DFT results

Within HSE06 (partly with r2SCAN force constants) + T-matrix and Boltzmann transport, a N(i) center in bixbyite In2O3 [Ia-3] (defect charge +3, carrier-phonon scattering not included) (remark: the same calculation in r2SCAN missed its lab check on dopants that give free carriers; the defect's scattering is probably a little low; rough, as an atom is too loosely held to be harmonic) is found to have a defect concentration giving ΔκL/κL,0 = −10% at 300 K of 2.7e+19 cm^-3 and a defect concentration giving ΔκL/κL,0 = −50% at 300 K of 4.8e+20 cm^-3. Within r2SCAN+rVV10, a surface P atom (bonded to H and 3 In; 0.4 Å below the adsorbate-free surface's top heavy atom) beside the adsorbed product of the step H2 → H* + H* (H2 dissociates at a bond to H) on bare, unpassivated (110) InP (adsorbed at a surface density of 0.68 × 10¹⁴ per cm²) (remark: the product may have lower forms) is found to have a bonded P–H distance of 1.42 Å, a d_min(P–In) of 2.54 Å and a longest P-In bond distance of 2.66 Å. Within RPBE//rev-vdW-DF2, the reaction NH3* → NH2* + H* on Al/Co-terminated CoAl(110) precovered with 3.3 I per nm² (0.91 nm² cell) (remark: any barrier to entering the layer is left out) is found to have a transition-state energy referenced to the vapour-phase reactant of 0.50 eV. Within optB88-vdW//rev-vdW-DF2, SiCl2SiCl3 adsorbed on Si-terminated IrSi(011) (axes b < a < c) precovered with 10.2 P per nm² (1.57 nm² cell) (remark: the same calculation in rev-vdW-DF2 missed its lab check on clean surfaces; the surface itself rearranges; an adsorbed state may be short-lived) is found to have a formation energy E_f with respect to gaseous HCl, SiH4 and H2 of -5.01 eV and a change in adsorption energy relative to the clean surface (positive = weaker binding) of 0.84 eV. Hf on Zr's site next to Mg on Zr's site in monoclinic ZrO2 [P21/c] (charge -1, spin 1/2, about C1 symmetry, nucleus: Zr with 7 O at 2.03 to 2.25 Å, 2.2 Å from the atom with the most spin) was studied in r2SCAN on HSE06 geometries (remark: this charge is never the stable one), where its CQ(⁹¹Zr) equals 15.1 MHz and its net spin within the atom's Voronoi cell equals -0.014 electrons. The 11 O atoms (those within 4 Å of the defect) at an O vacancy (charge +2; the missing O was bonded to 1 Ga and 2 Zn; nearest metals Zn at 1.9 Å, Ga at 2.2 Å, Zn at 2.6 Å, Ga at 3.2 Å and Ga at 3.9 Å) in gallium zinc oxide (amorphous, 1 Ga per 2 Zn) was studied in r2SCAN (remark: not checked against measurements; a learned potential made the glass; includes a lasting rearrangement of the glass; without the cell's charged background, about 0.2 eV higher per unit of positive charge), where its mean initial-state ΔEB(O 1s) relative to the same atoms with no defect equals 0.30 eV. Within r2SCAN, Ag at the coincidence interface of Ru(0001) with Ti(0001) (one solute atom per 1.01 nm², matched at 16:13 surface cells, rotated by 13.9°, Ti strained by 2.2% and 2.2%) (remark: not checked against measurements; an idealized interface, with no sites tried inside the Ti; a lower structure may exist; the conductor would break within itself first) is found to have a solute segregation energy to the free Ru fracture surface relative to a substitutional site in bulk Ru (negative if bound) of -1.92 eV. Interstitial K in HfZrO4 [P21] (an ordered alloy) was studied in r2SCAN, where its nearest-neighbour K–O distance, charge state 0 equals 2.28 Å.